Computed values

[r2SCAN meta-GGA] tetragonal GaAg₂BS₄ [I4̄, No. 82]: C16 = 0.4 GPa
[r2SCAN meta-GGA] orthorhombic Al₃CuIr₂ZrHf₂ [Amm2, No. 38]: C44 = 84.8 GPa, C55 = 115 GPa, C66 = 111 GPa
[r2SCAN meta-GGA] orthorhombic RhCuCa₂N₂ [Pmmm, No. 47]: C11 = 217 GPa, C12 = 65.7 GPa, C13 = 53.5 GPa, C22 = 409 GPa, C23 = 47.4 GPa, C33 = 127 GPa
[r2SCAN meta-GGA] monoclinic Zn₁₁PdHf [C2/m, No. 12]: C44 = 80.2 GPa, C55 = 62.3 GPa, C66 = 56.7 GPa, C15 = 1.5 GPa, C25 = 0.7 GPa, C35 = 4.1 GPa